crystal & symmetry & system & method & result \\
\hline
ZrSnSSe$_{3}$ & P3m1 & - & DFT-LDA & calculated lowest direct bandgap 0.797 eV \\
ScAl$_{5}$N$_{6}$ & P3m1 & under biaxial strain of +3% in the (0001) plane & r2SCAN meta-GGA & a 3.257 Å; cell length c 14.94 Å; crystallographic density D$_{x}$ 3.192 g/cc; average nearest-neighbor distance 1.913 Å; smallest first-neighbour distance of aluminum 1.885 Å; distance from Al to its farthest first-shell neighbor 1.953 Å \\